DFT results

the wet-etch step in which aqueous F⁻ breaks the Ge-O bond of the GeO$_2$ cluster model Ge(OH)$_3$-OGe(OH)$_3$ (associative attack at 1 molar etchant, with 3 more water molecules included explicitly) was studied in ωB97M-V/C-PCM//B3LYP-D4 (remark: this method missed its lab check; the change with temperature is unreliable), where its per-bond log10 TST rate (rate in s⁻¹) for 1 M etchant at T = 80 °C equals 3.4.
Within r2SCAN-D4 on a saddle from the learned potential OrbMol-v2, the vapor-phase ligand metathesis of RhCl(CO)$_2$ with Si$_2$H$_6$ giving RhH(CO)$_2$ and SiH$_3$SiH$_2$Cl (remark: not checked against measurements; DFT didn't confirm this saddle) is found to have a relative electronic energy of the singlet TS for step 1 of 2 (separated reactants taken as zero) of -78.2 kJ mol⁻¹.
Within rev-vdW-DF2 on r2SCAN+rVV10 geometries, one CO2 molecule in bond-switch-generated a-SiO$_2$ of normal density (in the ring of 7 Si and 7 O forming one cell's limiting constriction, whose centre lies 2.42 Å from the nearest atom of the undistorted network, shortest contact 2.55 Å for C···O) (remark: not checked against measurements; the glass is a bond-switching model) is found to have an activation energy of permeability (peak of the lowest-barrier path across the glass, gas-phase reference) of 0.77 eV and a migration barrier from the lowest-energy site to the highest saddle point on the most favorable path through the glass of 1.17 eV.
Within r2SCAN with a full core hole, an O atom (neighbours Ga at 1.93 Å (which has 5 O), In at 2.16 Å (6 O), In at 2.20 Å (6 O)) in a-InGaZnO$_4$ (quenched structure 4, no defects, broadening of 1 eV, energy axis shifted so the ZnO peak matches experiment) (remark: such values missed their lab check; a learned potential made the glass) is found to have a leading-edge position of the O K-edge XAS at σ$_{abs}$ = 0.25 Mb of 531.56 eV, an E$_{centroid}$ (O K-edge XAS, 528–548 eV) of 538.43 eV, an energy of the 1st of 3 peaks in the oxygen K-edge X-ray absorption spectrum of 533.0 eV, an energy of the 2nd of 3 peaks in the O K-edge XANES of 537.0 eV and an O K-edge XANES peak position (peak 3 of 3) of 539.4 eV.
Within DFT (r2SCAN), layered hexagonal AlN alloyed with Lu (33.3% of the cation sublattice), flat layers imposed (ε$_{xx}$ = ε$_{yy}$ = +3% referred to the wurtzite phase's (0001) plane, one SQS realization, Al$_{32}$Lu$_{16}$N$_{48}$) (remark: not checked against measurements) is found to have a unit-cell dimension a of 3.415 Å and a lattice parameter c of 4.551 Å.
Within harmonic transition-state theory on RPBE//rev-vdW-DF2, decomposition of adsorbed Co(PF$_2$)(PF$_3$) to adsorbed Co(PF$_2$) and adsorbed PF$_3$ on Al/Co-terminated CoAl(110) (remark: the saddle has no imaginary mode on a rigid slab; an earlier saddle may be higher) is found to have a log10(k$_f$/s⁻¹) at 200 °C of 9.8, a log10(k$_f$/s⁻¹) at 300 °C of 10.2, a log10(k$_f$/s⁻¹) at 400 °C of 10.5 and a log10(k$_{rev}$/s⁻¹) at 300 °C, per site at unit coverages of 9.2.
Within DFT (r2SCAN), a free-standing [110] NW (diameter 1.33 nm) of Au (Fm$\bar{3}$m, no. 225) (23 atoms/cell) is found to have an average relaxation-induced bond strain with respect to the ideal as-cut geometry of -0.6 % and a greatest width of the nanowire between atomic centres of 12.0 Å.
CH$_3$C(CH$_2$)NC(CH$_3$)N on the (111) surface of copper was studied in RPBE//rev-vdW-DF2 (remark: the same calculation in rev-vdW-DF2 missed its lab check), where its E$_{form}$ (ref. CH$_4$(g), NH$_3$(g), H$_2$(g)) equals 8.01 eV.
A surface Ru atom (bonded to 2 H and 9 Ru; level with the adsorbate-free surface's top heavy atom; one of 3 alike) beside reacted HfCp(NMe2)3 (turned into C11H24HfN3 (with H from the slab, with no bond to the surface)) on Ru(0001) fully covered with fcc-site H (adsorption density 0.99 nm⁻²) was studied in RPBE ΔSCF on r2SCAN+rVV10 geometries (remark: its lab check passed, but had no case like this; other products may be lower), where its Ru 3d5/2 BE (vs. E$_F$, one-point calibration to experiment) equals 279.73 eV and its Ru 3d5/2 CLS relative to the substrate component equals -0.27 eV.
rutile TiO2 with 1 Al for Ti and 1 F for O in 8 formula units (lowest arrangement found, (110) film clamped to the lattice of IrO2, space group Cm) was studied in DFT-PBEsol (remark: not checked against measurements), where its lowest optical phonon frequency at q = 0 (24-atom cell, no non-analytic correction) equals 63 cm⁻¹ and its frequency of the highest zone-center optical mode (24 atoms per cell, no LO/TO splitting) equals 844 cm⁻¹.
Within DFT (r2SCAN), the 9 non-hydroxyl O atoms (those within 4 Å of the defect) at interstitial H (charge -1; as a hydroxyl; nearest metals Zn at 2.3 Å, Zn at 2.4 Å, In at 2.7 Å, In at 2.7 Å and In at 3.1 Å) in a-In–Ga–Zn–O with cation ratio In:Ga:Zn = 5:1:6 (remark: not checked against measurements; a learned potential made the glass; metals trap two of the electrons, and in HSE06 such forms are almost never as stable as charge +1; includes a lasting rearrangement of the glass; without the cell's charged background, about 0.2 eV higher per unit of positive charge) is found to have a mean O 1s binding energy shift in the initial-state approximation, relative to the same atoms without the defect of -0.03 eV.
Within DD-RSH-CAM, a $\mathrm{As_{Ga}}$ center in beta-Ga$_2$O$_3$ (C2/m, no. 12) (4i Wyckoff site, 6 O neighbours, mean distance 2.00 Å) (remark: the host's gap may be too wide) is found to have an E(2+/0) - E$_{VBM}$ of 4.08 eV and an E$_{CBM}$ - E(2+/0) of 1.67 eV.
Within HSE06 (partly with r2SCAN force constants) + T-matrix and Boltzmann transport, a $\mathrm{Ge_{B}}$ center in BN (F$\bar{4}$3m, no. 216) (charge state +1, free-carrier scattering neglected, defect concentration 1 × 10²⁰ cm⁻³) (remark: the same calculation in r2SCAN missed its lab check on dopants that give free carriers; the defect's scattering is probably a little low; from a small supercell, whose images affect the defect strongly) is found to have a lattice thermal conductivity at room temperature with a boundary scattering length of 20 nm of 58.2 W/mK, a lattice thermal conductivity at room temperature with a boundary scattering length of 100 nm of 142 W/mK and a lattice thermal conductivity at room temperature with a boundary scattering length of 1000 nm of 242 W/mK.
ZrO$_2$:(Gd,F) in the polar Pca2₁ phase, 3.12% cation-site Gd and 1.56% anion-site F (zero stress, single Zr$_{31}$GdO$_{63}$F SQS, single domain, axis 1 ∥ long axis, axis 3 ∥ P (fluorite reference)) was studied in DFT-PBEsol (remark: not checked against measurements), where its e33 piezoelectric coefficient equals -1.53 C/m², its e31 piezoelectric coefficient equals -1.54 C/m², its e32 piezoelectric coefficient equals -1.77 C/m², its e15 piezoelectric coefficient equals -0.26 C/m² and its e24 piezoelectric coefficient equals 0.77 C/m².
Within HSE06 at r2SCAN's lattice, the $\mathrm{C_{O}}$–$\mathrm{C_{O}}$ complex in baddeleyite-type HfO$_2$ (charge -2, at a 4-fold site of O and a 3-fold site of O, C1 symmetry, local vibrational mode: the highest of 2, mainly a stretch of C-C) (remark: its lab check passed, but had no case like this) is found to have a wave number within the harmonic approximation of 999 cm⁻¹.
Within r2SCAN-D4/SMD//B3LYP-D4, the aqueous oxidation of the Si-Si bond of Si(SiH3)(OH)F-SiH3 (a cluster model of silicon) by H2O2 (3 further explicit waters, etchant at 1 mol/L, multistep oxidation) (remark: this method missed its lab check; the change with temperature is unreliable) is found to have a per-bond log10 TST rate (rate in s⁻¹) for 1 M etchant at T = 80 °C of 5.5.